Calculated properties

When a 6-atom W cluster on TiN(111), with a full layer of NH in the places of the next N (lowest form found, unreacted with the surface) is calculated with RPBE (remark: the same calculation in r2SCAN+rVV10 missed its lab check; a larger cell may hold a lower, longer shape; rests on an intact structure that is metastable against reacting with the surface; an idealized termination), the Eb/n relative to isolated adatoms (positive = attractive) is 1.22 eV, the adatom detachment energy (one atom, final state an isolated adatom) is 2.13 eV, the formation energy per atom with respect to bulk metal is 2.70 eV, the per-atom atomisation energy of the adsorbed cluster into gas-phase atoms, leaving the clean slab is 4.96 eV, the reaction energy for dissociation into adsorbed fragments of 4 and 2 atoms is 2.03 eV and the reaction energy for dissociation into adsorbed fragments of 3 and 3 atoms is 3.04 eV.
When SiO2(101)-supported Rh_3 (α-cristobalite phase, 2.4 –OSiMe3 and 2.4 –OH per nm² of surface) (lowest-energy geometry found, no chemical reaction with the support) is calculated with DFT (PBEsol) (remark: the same calculation in r2SCAN+rVV10 missed its lab check; an atom lies within the surface; may include a change of the surface itself; rests on an intact structure that is metastable against reacting with the surface; a cluster changed between flat and heaped in this method; the flat form isn't level), the Eb/n relative to isolated adatoms (positive = attractive) is 0.73 eV and the adatom detachment energy (one atom, final state an isolated adatom) is 0.90 eV.
When a 2-atom Nb cluster on monolayer MoS2 (lowest form found, unreacted with the surface) is calculated with DFT (PBEsol) (remark: the same calculation in r2SCAN+rVV10 missed its lab check; the program warned about an electronic state; a cluster changed between flat and heaped in this method; the heaped form may be barely stable, or a saddle), the Eb/n relative to isolated adatoms (positive = attractive) is 1.31 eV, the adatom detachment energy (one atom, final state an isolated adatom) is 2.63 eV, the formation energy per atom with respect to bulk metal is 3.20 eV and the per-atom atomisation energy of the adsorbed cluster into gas-phase atoms, leaving the clean slab is 4.51 eV.
We ran DFT (PBEsol) on Ta_2 cluster on the clean GaAs(110) surface (lowest-energy motif found, surface reactions not excluded) (remark: the same calculation in r2SCAN+rVV10 missed its lab check; may include a change of the surface itself; it reacts with the surface, and a lower structure may well be missing) and found that its Eb/n relative to isolated adatoms (positive = attractive) is 1.11 eV, its formation energy per atom with respect to bulk metal is 1.81 eV and its per-atom atomisation energy of the adsorbed cluster into gas-phase atoms, leaving the clean slab is 7.12 eV.
When a 4-atom Bi cluster on graphene (lowest form found, unreacted with the surface) is calculated with rev-vdW-DF2 (remark: the same calculation in r2SCAN+rVV10 missed its lab check), the Eb/n relative to isolated adatoms (positive = attractive) is 2.18 eV, the adatom detachment energy (one atom, final state an isolated adatom) is 3.58 eV, the per-atom atomisation energy of the adsorbed cluster into gas-phase atoms, leaving the clean slab is 2.36 eV and the reaction energy for dissociation into adsorbed fragments of 2 and 2 atoms is 2.88 eV.
We ran rev-vdW-DF2 on Ag_2 on fully CH3-terminated Si(111) (one CH3 on each top Si atom) (lowest-energy geometry found, no chemical reaction with the support) (remark: the same calculation in r2SCAN+rVV10 missed its lab check; may include a change of the surface itself) and found that its Eb/n relative to isolated adatoms (positive = attractive) is 0.88 eV, its adatom detachment energy (one atom, final state an isolated adatom) is 1.76 eV, its formation energy per atom with respect to bulk metal is 1.72 eV and its per-atom atomisation energy of the adsorbed cluster into gas-phase atoms, leaving the clean slab is 1.04 eV.
We ran RPBE on a 2-atom Au cluster on Ru(0001), with a quarter layer of O in hcp hollows (2×2) (lowest form found, unreacted with the surface) (remark: the same calculation in r2SCAN+rVV10 missed its lab check) and found that its Eb/n relative to isolated adatoms (positive = attractive) is -0.02 eV, its adatom detachment energy (one atom, final state an isolated adatom) is -0.03 eV, its formation energy per atom with respect to bulk metal is 0.33 eV and its per-atom atomisation energy of the adsorbed cluster into gas-phase atoms, leaving the clean slab is 2.12 eV.
When cobalt cluster (n = 4) on a bare TaN(100) substrate in the distorted cubic phase (lowest-energy geometry found, no chemical reaction with the support) is calculated with r2SCAN+rVV10 (remark: this method missed its lab check; the slab's magnetism may be an artefact; a soft, vacancy-free slab, unlike the real crystal; the flat form isn't level), the Eb/n relative to isolated adatoms (positive = attractive) is 0.66 eV, the adatom detachment energy (one atom, final state an isolated adatom) is 0.78 eV, the per-atom atomisation energy of the adsorbed cluster into gas-phase atoms, leaving the clean slab is 3.54 eV and the reaction energy for dissociation into adsorbed fragments of 2 and 2 atoms is 0.73 eV.